First-principles data

Ta2Ru3Co3 (Pmm2) by optB88-vdW → density of states within about 0.4 eV of the Fermi energy 1.140 states/eV per atom
ZrTiSi4 (Pmma) by HSE06 → density of states within about 0.4 eV of the Fermi energy 0.229 states/eV per atom
LaIr₂GaGe (P4/nmm), neutral Gaᵢ defect, 30-site supercell by PBEsol → density of states within about 0.4 eV of the Fermi energy 0.453 states/eV per atom
La₃RuTe (C2/m) by TM (remark: doubtful: the cells may differ in a second way, such as a distortion that only some of them made, so their differences needn't come from the stated change) → density of states within about 0.4 eV of the Fermi energy 0.726 states/eV per atom
Sc5Ir3 (P-1), neutral Ir vacancy (9-fold site), 32-atom cell by PBEsol → density of states within about 0.4 eV of the Fermi energy 0.845 states/eV per atom
NiAs-type PtSn (P6₃/mmc) by r²SCAN → density of states within about 0.4 eV of the Fermi energy 0.362 states/eV per atom
Sr₂AgCu₃P₄ (C222), Ni_Cu defect (5-fold site), 1 of 9 replaced by r2SCAN+rVV10 → density of states within about 0.4 eV of the Fermi energy 0.341 states/eV per atom
YPtAu₂ (I-4m2), neutral Pt_Au defect (site 1 of 2), 36-site supercell by SOGGA → density of states within about 0.4 eV of the Fermi energy 0.319 states/eV per atom
Pd₃Au₁₃ (Amm2), neutral V_Pd defect (next to 11 Au and 1 Pd), 32-site supercell by HSE06 → density of states within about 0.4 eV of the Fermi energy 0.231 states/eV per atom
IrRh₅Pt₂Al₈ (Fmmm) by LDA → density of states within about 0.4 eV of the Fermi energy 0.309 states/eV per atom
BaPtGa₃ (C2/c) by PBEsol → density of states within about 0.4 eV of the Fermi energy 0.443 states/eV per atom
Sc5Ni2Sn (Fmmm) by r²SCAN → density of states within about 0.4 eV of the Fermi energy 1.081 states/eV per atom
Cu3Au-type Ni₃In, Ca_Ni defect, 1 of 24 replaced by r²SCAN → density of states within about 0.4 eV of the Fermi energy 0.807 states/eV per atom, degree of spin polarisation around EF -42.79 %, M_tot per cell 5.347 μ_B, largest on-site spin moment 0.488 μ_B
MgVPd₁₄ (P4/mmm), Cu_Pd defect (site 1 of 5), 1 of 28 replaced by PBEsol → density of states within about 0.4 eV of the Fermi energy 1.160 states/eV per atom, degree of spin polarisation around EF 6.34 %, largest on-site spin moment 0.673 μ_B
PtCoO₂ delafossite, Se_Co defect, 1 of 7 replaced by LDA → density of states within about 0.4 eV of the Fermi energy 0.469 states/eV per atom
Ti₃Mo₂Pt (Cmmm) by MS-PBEl → density of states within about 0.4 eV of the Fermi energy 0.819 states/eV per atom
LaCu₄Al (Cmmm) by r²SCAN → density of states within about 0.4 eV of the Fermi energy 0.502 states/eV per atom
YAu₂Si₂ (I4/mmm), neutral V_Y defect, 25-site supercell by PBEsol → density of states within about 0.4 eV of the Fermi energy 0.281 states/eV per atom
C15 TaCo₂, Ti_Co defect, 25% Ti-doped by PBEsol+SOC → density of states within about 0.4 eV of the Fermi energy 1.175 states/eV per atom, M_tot per cell 0.001 μ_B, largest on-site spin moment 0.000 μ_B
HfZrCGe (P-6m2) by SCAN → density of states within about 0.4 eV of the Fermi energy 0.353 states/eV per atom
ordered Sn₀.₅Si₃.₅C (Cm) by r²SCAN → density of states within about 0.4 eV of the Fermi energy 0.043 states/eV per atom
ZrAgCu (P-6m2), neutral Zr_Ag defect, 36-site supercell by HISS → density of states within about 0.4 eV of the Fermi energy 0.567 states/eV per atom
Ti₇WC₆N₂ (Pm) by MS0 → density of states within about 0.4 eV of the Fermi energy 0.289 states/eV per atom
TiIrCoAl (F-43m), Mn_Ir defect, 1 of 8 replaced by r²SCAN (remark: doubtful) → density of states within about 0.4 eV of the Fermi energy 0.286 states/eV per atom, degree of spin polarisation around EF 88.81 %, M_tot per cell 6 μ_B, largest on-site spin moment 1.237 μ_B